Computed values

Compound; Symmetry; Method; Density of states within about 0.2 eV of the Fermi level [states/eV per atom]; Mean Fermi velocity [10⁵ m/s]; Drude plasma energy (mean over directions) [eV]; Resistivity times mean free path, ρλ (mean over directions) [10⁻¹⁶ Ω m²]
Li2AuGa; F-43m; GGA-PBEsol; 0.294; 10.41; 7.732; 8.870